Calculated properties

| crystal | space group | case | method | remark | result |
|---|---|---|---|---|---|
| gaseous AlMe(OtBu) | - | name: (tert-butoxo)(methyl)aluminium | G0W0@ωB97X-D3(BJ)//ωB97X-D3(BJ) | not checked against measurements | vertical ionization energy from occupied level 1 (counted from the HOMO, degenerate levels as one) 7.4 eV; vertical ionization energy from occupied level 2 (counted from the HOMO, degenerate levels as one) 10.3 eV; vertical ionization energy from occupied level 3 (counted from the HOMO, degenerate levels as one) 10.7 eV; vertical ionization energy from occupied level 4 (counted from the HOMO, degenerate levels as one) 11.0 eV; vertical ionization energy from occupied level 5 (counted from the HOMO, degenerate levels as one) 11.7 eV; vertical ionization energy from occupied level 6 (counted from the HOMO, degenerate levels as one) 12.5 eV |
| regular Si-Si bond with added H and Cl near the interface of Si4O5N2 on Si(001) | - | distance from interface 1 into the Si: 1.0 Å | HISS | one site in one model; the defect moves or rebonds away from this site; not checked against measurements | passivation reaction energy (negative = exothermic) with H2 and Cl2 molecules as reservoirs, EF at mid-gap of Si -1.27 eV; passivation reaction energy (negative if exothermic) from HCl (Fermi level at mid-gap of Si) -0.26 eV |
| BH3* → BH2* + H* on Mo(110) already carrying 6.2 × 10¹⁴ I adatoms/cm² | - | A = 1.12 nm² | RPBE//rev-vdW-DF2 | not checked against measurements | ΔrE for separately adsorbed species -0.34 eV |
| bare wurtzite ZnO(10-10) | - | reaction H2 → H* + H* (dissociative adsorption), simulation cell of area 1.34 nm² | RPBE//r2SCAN+rVV10 | r2SCAN+rVV10 missed its lab check on barriers | forward barrier from the adsorbed state 0.19 eV; E(TS) − E(separated reactants) 0.22 eV; overall Ea (max. rise from any state to a later state) 0.22 eV |
| amorphous ternary oxide containing indium and zinc in a mole ratio of 2 to 1 | - | O atom (bonded to 2 In and 2 Zn; 3.09 Å from the defect) at interstitial H (charge -1; as a hydroxyl; nearest metals In at 2.4 Å, In at 2.5 Å, Zn at 2.6 Å, In at 2.7 Å and In at 2.8 Å) | LAK on r2SCAN geometries | such values missed their lab check; a learned potential made the glass; it may ionize in a larger cell; metals trap two of the electrons, and in HSE06 such forms are almost never as stable as charge +1; includes a lasting rearrangement of the glass | C_Q(¹⁷O) -3.25 MHz |
| gaseous HfH2 | - | name: hafnium dihydride | B2GP-PLYP-D3(BJ)//ωB97X-D3(BJ) | this method's mean absolute error is over its lab check's limit; spin-contaminated | AEA 0.51 eV |
| interstitial H in amorphous Sn-Zn oxide (Sn:Zn = 1:2) | - | 154-atom sample no. 4 | HISS + transition-state theory with r2SCAN prefactors | a learned potential made the glass; the activation energy is too high, to judge by measurements on In-Ga-Zn oxides | activation energy Ea for diffusion of the defect with charge +1 between 100 and 400 °C 0.91 eV; log10 of the pre-exponential factor of the diffusion coefficient in cm²/s, q = +1, from 100 to 400 °C -2.3 |
| aqueous cleavage of the Si-O bond of Si(CH3)(OH)2-OSiH3 (a cluster model of a low-k organosilicate) by water (helped by F⁻) | - | plus 3 explicit H2O, etchant conc. 1 M, proceeding associatively | PBE0-D3(BJ)/SMD//B3LYP-D4 | this method missed its lab check; no saddle was found, so a constrained structure stands in for it; in ωB97M-V/SMD it lies below a neighboring minimum, so is no barrier from that side | Gibbs free energy of the first transition state (Si-O bond formation and H transfer) relative to the separated reactants at 25 °C 79.1 kJ/mol |
| diffusion of the pair of substitutional Cl and a vacancy on Ru sites along the Σ5 (310)[001] symmetric tilt grain boundary in CsCl-type RuAl | - | - | RPBE | not checked against measurements; a path might leave an antisite behind | lowest-direction migration energy relative to bulk -0.75 eV; migration barrier in the easiest direction minus the bulk's, plus the segregation energy -3.06 eV |
| O_i near the a-HfO2/a-InGaZnO4 interface | - | interface 1, depth 0.0 Å (a-HfO2), coordinated by 2 O at charge +2 and by 1 Ga, 1 Hf, 1 Zn at charge -2 | DFT-HSE06 | one site in one model; one charge is only metastable; includes a wider rearrangement of the stack; the defect moves or rebonds away from this site; this method missed its lab check; includes rebonding | vertical trap level ET − EV(a-InGaZnO4) for charge -1 → 0 0.43 eV; reorganization energy in the final charge state, q = -1 → 0 2.69 eV; configuration coordinate displacement ΔQ for the 0/-1 transition 7.1 amu^½ Å |
| gas-phase dissociative electron attachment e⁻ + MoCl4(OMe) → MoCl3(OMe) + Cl⁻ | - | - | CCSD(T)//ωB97X-D3(BJ) | not checked against measurements; some of this molecule's thresholds have a large triples correction | thermochemical threshold at 0 K -1.12 eV |
| bixbyite In2O3 | Ia-3, no. 206 | iridium substitutional on indium, charge +2, spin 1, on the In site with 6 O at a mean 2.18 Å, about Ci symmetry, nucleus: In with 6 O at 2.12 to 2.28 Å, 3.37 Å from the atom with the most spin, mean of 2 alike | PBEsol on HSE06 geometries | the isotropic part lacks core polarization | ¹¹⁵In isotropic hyperfine constant -25.5 MHz; ¹¹⁵In dipolar hyperfine coupling T (A∥ = A_iso + 2T) 0.35 MHz |
| OH-terminated α-cristobalite SiO2(101) with 4.9 single Si-OH groups per nm² | - | band of the O-H stretch of OH bonded to Si (one mode per cell) at the reacting site before the step In-O-H* + HfCl4 → In-O-HfCl3* + HCl (earlier: InMe3 binds at O-H and loses Me as CH4, then H2O replaces the grafted group's Me with OH, releasing CH4 (twice)), simulation cell of 1.6 nm² | rev-vdW-DF2 | not checked against measurements | surface-normal component of the infrared intensity per cell 2.9 km/mol |
| outward diffusion of B at the Si/Ti-terminated Ti5Si3(0001) surface | - | 2.1 B atoms/nm², from its most stable site 2.15 to 4.3 Å deep to that up to 2.15 Å deep | r2SCAN+rVV10 + harmonic transition-state theory on rescaled rev-vdW-DF2 geometries and vibrations | not checked against measurements; the slab may have a lower magnetic state | log₁₀(k/s⁻¹) at 200 °C -22.0; log₁₀(k/s⁻¹) at 300 °C -15.9; log₁₀(k/s⁻¹) at 400 °C -11.5 |
| outward P diffusion at PtSi(011) (Si-terminated) | - | b < a < c, P coverage 1.3 nm⁻², from the lowest-energy site at 2.37–4.73 Å depth to that at ≤ 2.37 Å | r2SCAN+rVV10 on rescaled rev-vdW-DF2 geometries | not checked against measurements; metastable, as a structure with a displaced host atom lies lower; the saddle leads to a state with a displaced host atom; not the effective barrier, as the route passes a lower minimum that would trap the atom | energy of the saddle point relative to the starting site, without zero-point energy 1.22 eV |
| regular O atom (as a self-trapping site) near the interface of amorphous HfO2 on amorphous InGaZn4O7 | - | 2.3 Å into the amorphous InGaZn4O7 from interface 2, at a site bonded to 1 Ga + 1 In + 1 Zn, Fermi level at the VBM of amorphous InGaZn4O7 | DFT-r2SCAN | one site in one model; not checked against measurements | E_f(q = +1) relative to the neutral as-built site -0.20 eV; E_f(q = 0) relative to the neutral as-built site 0.00 eV |